Simulation summary

| Compound | Symmetry | Case | Method | Remark | E_form [eV per atom] | measured |
|---|---|---|---|---|---|---|
| SiSeBr2 | C2/m | - | rev-vdW-DF2 | - | -0.24 | - |
| TaZr3Si3Ge | Pm | - | vdW-DF-cx | doubtful: the cells may differ in a second way, such as a distortion that only some of them made, so their differences needn't come from the stated change | -0.80 | - |
| HfVPtSe6 | P3m1 | - | DFT (LDA) | doubtful: it includes the strain energy of another functional's geometry | -0.76 | - |
| ordered MnGa0.6Al0.4 | C2/m | - | DFT (r2SCAN) | doubtful: it includes the strain energy of another functional's geometry | -0.26 | - |
| MnCoNi6 | R-3m | - | PET-OMat-S (machine-learned potential) | - | 0.06 | - |
| WTi3Si4 | Pmm2 | - | DFT (PBE) | - | -0.39 | - |
| PbBi2ZrO6 | R3 | - | PW91 | doubtful: it includes the strain energy of another functional's geometry | -1.79 | - |
| Sr2Ti2Ir4Ga | C2/m | - | DFT (PBE) | - | -0.56 | - |
| Ir2TlSi2 | P-3m1 | - | PET-OMat-S (machine-learned potential) | - | 0.02 | - |
| PbSiGeC | R3m | - | PET-OMAD-S (machine-learned potential) | - | 0.60 | - |
| In4NI | P3m1 | - | rev-vdW-DF2 | - | 0.05 | - |
| HgCd3S3Se | P3m1 | - | SCAN | doubtful: it includes the strain energy of another functional's geometry | -0.62 | - |
| sulvanite (Cu3VS4) | - | - | r2SCAN+D3(BJ)-ATM | - | -0.75 | - |
| Sc2GaAl3N6 | C2/m | - | PET-OMat-S (machine-learned potential) | - | -1.16 | - |
| HfAuSiP | P4/nmm | - | DFT (LDA) | doubtful: it includes the strain energy of another functional's geometry | -0.52 | - |
| Sc3Ga2AlN6 | Cm | - | SevenNet-l3i5+D3(BJ) (machine-learned potential) | - | -1.30 | - |
| RbBiRu2O6 | P4/mmm | - | MACE-MPA-0 (machine-learned potential) | - | -1.18 | - |
| SnP5 | - | 2D slab | DFT (r2SCAN) | doubtful: it includes the strain energy of another functional's geometry | 0.56 | - |
| Hf2ZrNbO8 | R3m | - | DFT (r2SCAN) | - | -3.40 | - |
| YScGaN3 | I4mm | - | DFT (PBE) | - | -1.09 | - |
| tetragonal PtS | - | - | DFT (LDA) | doubtful: it includes the strain energy of another functional's geometry | -0.53 | formation enthalpy = -81.6 kJ/mol (cooperite) |
| CsZnVF6 | Imma | - | PBE+U | - | -3.05 | - |
| ordered In0.5Ga0.5S0.25Se0.75 | P3m1 | - | SCAN | doubtful: it includes the strain energy of another functional's geometry | -0.60 | - |
| Al4B4Sb5As3 | P3m1 | - | PET-OMat-S (machine-learned potential) | - | 0.17 | - |
| ordered Ta0.5Nb0.5C | Imm2 | - | PET-MAD-S 1.6 (machine-learned potential) | - | -0.33 | - |
| Pb2HfZrO6 | P4/mmm | - | DFT (r2SCAN) | - | -2.69 | - |
| Ti3GeS4O | P-6m2 | - | LAK | doubtful: it includes the strain energy of another functional's geometry | -1.05 | - |
| ordered Si0.5Ge0.5O2 | I41md | - | DFT (PBEsol) | - | -2.28 | - |
| HfMoS4 | P-6m2 | - | optB88-vdW | - | -1.41 | - |
| Lu2CrMn3 | Cmcm | - | DFT (PBE) | - | 0.03 | - |
| GeSc4Te7 | P-3m1 | - | rev-vdW-DF2 | - | -1.00 | - |
| HfZrTaNb2N5 | Imm2 | - | SevenNet-l3i5 (machine-learned potential) | - | -1.28 | - |